| Crystal | Symmetry | System | Method | Remark | Isotropic hyperfine coupling constant of ¹⁷⁷Hf [MHz] | Axial part (A∥ − A_iso)/2 of the ¹⁷⁷Hf hyperfine tensor [MHz] |
|---|---|---|---|---|---|---|
| monoclinic HfO2 | P21/c | Nb_{Hf}-V_{O} complex, charge +2, spin 1/2, on the O site with 3 Hf at a mean 2.08 Å, about C1 symmetry, nucleus: Hf with 7 O at 2.04 to 2.27 Å, 3.42 Å from the atom with the most spin | DFT-HSE06 | hardly checked against measurements for such a metal; the isotropic part lacks core polarization | 11.4 | 0.45 |